Computed values

crystal	theory	result
oxygen chemisorbed on a one-atom-thick platinum overlayer on the (111) face of silver at +3.4 percent strain	the mean of r2SCAN and BEEF-vdW	O adsorption energy at 1/4 ML -1.93 eV; O adsorption energy from 1/4 to 1/2 ML -1.25 eV; O adsorption energy from 1/2 to 1 ML 0.354 eV; energy of swapping the top two layers under oxygen 0.37 eV/atom
gallium dopant replacing silicon at site 1 of plane 1, next to 1 Ti, 2 Ge and 2 Si atoms, at the interface between Si$_{0.5}$Ge$_{0.5}$ and amorphous Ti$_{0.50}$(Si,Ge)0.50 (sample 9)	PET-MAD (a learned potential, unrelaxed)	segregation energy from the bulk -0.342 eV
O–Si⁴⁺–O migration pathway of Pb around site 8 at the SiO$_{2}$/Si(110) interface (model A, Si–O–Si = 129° and 153°, strain ε = +4.0%)	HSE06 hybrid DFT	formation energy relative to the atom in crystalline Si 2.13 eV; energy change in the hop -0.756 eV
H$_{3}$Si–OCH$_{3}$ bond insertion by GaH	CCSD(T) at the basis limit	insertion barrier 49.60 kJ/mol; reaction energy -54.90 kJ/mol
Si hopping along C(for Si³⁺)-O-C(for Si⁴⁺) at a Si(001)/SiO2 interface, model A (across 28: Si-O-Si 167°)	PET-MAD (a learned potential)	energy change in the hop -3.37 eV; migration barrier 0.27 eV
Sb for Si in plane 5 (site 1, with 3 Ge and 1 Si as neighbours) at a contact of amorphous Ti0.50(Si,Ge)0.50 on Si0.5Ge0.5, wide sample 3	r2SCAN (VASP, relaxed, k points: 3, spin orbit: False)	segregation energy from the bulk -0.697 eV; shift of the electron barrier -0.389 eV; volume added by the dopant 8.32 Å³
a-Ti$_{0.50}$Si$_{0.50}$/Si interface model 10 with B_Si in plane 5 (site 1, 4 Si in the first shell)	PET-MAD (a learned potential, unrelaxed)	segregation energy from the bulk 0.000853 eV
a Σ3(112) grain boundary in Mo with B in hole 1	PET-MAD (a learned potential)	segregation energy per defect -1.40 eV; boundary energy -1.24 J/m²; excess volume 0.500 Å
atomic oxygen on an Al monolayer on Rh/Al(111) at a strain of +2%	the mean of r2SCAN and BEEF-vdW	O adsorption energy at 1/4 ML -4.38 eV; O adsorption energy from 1/4 to 1/2 ML -4.58 eV; O adsorption energy from 1/2 to 1 ML -5.30 eV; change in work function at 1/4 ML 0.31 eV; upright O vibration at 1/4 ML 439 cm⁻¹; energy of swapping the top two layers under oxygen 2.3 eV/atom
O* on the Al monolayer of Al/Ir/Pd(111) with +8% applied strain	PET-MAD (a learned potential)	O adsorption energy at 1/4 ML -5.35 eV; O adsorption energy from 1/4 to 1/2 ML -5.72 eV; O adsorption energy from 1/2 to 1 ML -6.05 eV; upright O vibration at 1/4 ML 487 cm⁻¹
H$_{3}$Si–SiH$_{3}$ bond insertion by SnCl$_{2}$	CCSD(T) at the basis limit	insertion barrier 150.75 kJ/mol; reaction energy -26.81 kJ/mol; singlet-triplet gap of the attacker 276.66 kJ/mol
Si hopping along O-Si⁴⁺-O at a Si(110)/SiO2 interface, model A (around 8: Si-O-Si 129° and 153°) at +3.2% strain	r2SCAN (CP2K, on a learned potential's structure)	formation energy relative to the atom in crystalline Si 3.37 eV; energy change in the hop -0.458 eV
F$_{3}$Si-CF$_{2}$CF$_{3}$ fragmentation with release of C$_{2}$F$_{4}$	OrbMol (a learned potential, on PBE0 structures)	barrier 1.923 eV; reaction energy -0.089 eV
O$_{2}$ on Zn_ML/Ir(111) (θ$_{O}$ = 1/2 ML)	PET-MAD (a learned potential)	O2 dissociation barrier 0.00 eV; O2 dissociative adsorption energy -7.04 eV
Se for Ge in plane 2 (site 2, with 1 Ge and 3 Si as neighbours) at a contact of amorphous Ti0.50(Si,Ge)0.50 on Si0.5Ge0.5, sample 10	a tunnelling model on r2SCAN (VASP, relaxed)	log10 of the contact resistivity in Ω cm² -9.41
O–Si⁴⁺–O migration pathway of C around site 31 at the SiO$_{2}$/Si(001) interface (model A, Si–O–Si = 161° and 148°, strain ε = -1.5%)	PET-MAD (a learned potential)	energy change in the hop -0.377 eV; migration barrier 1.86 eV
H$_{3}$Si–SnH$_{3}$ bond insertion by AlBr	CCSD(T) (PySCF, jul-cc-pV(D+d)Z)	insertion barrier 105.76 kJ/mol; singlet-triplet gap of the attacker 275.50 kJ/mol
O hopping along Si³⁺-Si³⁺-O at a Si(001)/SiO2 interface, model B (entry 2: Si-Si 2.26 Å, Si-O-Si 125°)	PET-MAD (a learned potential)	energy change in the hop 6.40 eV; migration barrier 6.76 eV
insertion reaction SiF$_{2}$ + H$_{3}$CH$_{2}$Si–Cl → H$_{3}$CH$_{2}$Si–SiF$_{2}$–Cl	OrbMol (a learned potential, on PBE0 structures)	binding energy of the complex 17.23 kJ/mol; insertion barrier 65.55 kJ/mol; reaction energy -117.84 kJ/mol
a Σ3(111) grain boundary in Mo with O in hole 2 and H in hole 3	PET-MAD (a learned potential)	segregation energy per defect -1.30 eV; boundary energy -0.615 J/m²; excess volume 0.504 Å
a Σ3(112) grain boundary in Mo with O in hole 1 and its roomy atom taken out, in a 2-fold cell	PET-MAD (a learned potential)	segregation energy per defect -1.51 eV; boundary energy 0.34 J/m²; excess volume 0.521 Å
(10$\bar{1}$3) grain boundary in ruthenium where O atoms occupy voids 1 and 3 and C occupies void 2	r2SCAN meta-GGA	segregation energy per defect -1.40 eV; boundary energy -2.22 J/m²; excess volume 1.12 Å; specific resistance 1.111 fΩ m²
P for Si in plane 5 (site 3, with 1 Ge and 3 Si as neighbours) at a contact of amorphous Ti0.50(Si,Ge)0.50 on Si0.5Ge0.5, wide sample 3	a tunnelling model on HSE06 with spin–orbit coupling	log10 of the contact resistivity in Ω cm² -9.26
S-doped Cu Σ11(113) grain boundary (interstitial site 1, 3-fold cell)	PET-MAD (a learned potential)	segregation energy per defect 0.608 eV; boundary energy 0.65 J/m²; excess volume 0.550 Å
As hop along Si(III)-O-Si(IV) (thick rough SiO$_{2}$/Si(001) interface, model E, across site 7, θ(Si-O-Si) = 129°, strain ε = +4.0%)	PET-MAD (a learned potential)	formation energy relative to the atom in crystalline Si 2.94 eV; migration barrier 1.16 eV
Cu Σ3(111) GB + V_Cu (loose site) + V_Cu (tight site) in a 2× cell	PET-MAD (a learned potential)	segregation energy per defect -1.19 eV; excess volume -0.00197 Å
S for Si in plane 1 (site 1, with 3 Ti, 2 Ge and 1 Si as neighbours) at a contact of amorphous Ti0.50(Si,Ge)0.50 on Si0.5Ge0.5, sample 2	r2SCAN (VASP, relaxed)	segregation energy from the bulk -2.60 eV; shift of the electron barrier 0.189 eV; volume added by the dopant 1.50 Å³
In for Si in plane 1 (site 2, with 2 Ti and 2 Si as neighbours) at a contact of amorphous Ti0.50Si0.50 on Si, sample 10	r2SCAN (VASP, relaxed)	segregation energy from the bulk -1.71 eV; shift of the electron barrier 0.144 eV; volume added by the dopant 6.03 Å³
O* on the Ir monolayer of Ir/Pt/Pd(111) with +4% applied strain	r2SCAN (our DFT code, four layers)	O adsorption energy at 1/4 ML -2.80 eV; O adsorption energy from 1/4 to 1/2 ML -1.89 eV; O adsorption energy from 1/2 to 1 ML -1.49 eV; change in work function at 1/4 ML -0.08 eV
a-Ti$_{0.50}$Si$_{0.50}$/Si interface model 8 with Ga_Si in plane 5 (site 3, 4 Si in the first shell)	r2SCAN meta-GGA	volume added by the dopant 0.552 Å³; energy left once the dopant is taken out 0.00033 eV; volume change left once the dopant is taken out, in size 0.12 Å³
atom of arsenic inserted among 3 Ti, 3 Ge and 2 Si neighbours in a void of the amorphous Ti$_{0.50}$(Si,Ge)0.50 contact film on Si$_{0.5}$Ge$_{0.5}$ (sample no. 5, site no. 3)	r2SCAN (VASP, relaxed)	segregation energy from the bulk 0.128 eV; shift of the electron barrier -0.0162 eV; volume added by the dopant 7.56 Å³
carbon moving from the NH-substituted O site past Si⁴⁺ to O at the interface between Si(001) and SiO$_{2}$ (model A, Si–O–Si angles of 126° and 162° around site 4)	PET-MAD (a learned potential)	energy change in the hop 0.960 eV; migration barrier 3.35 eV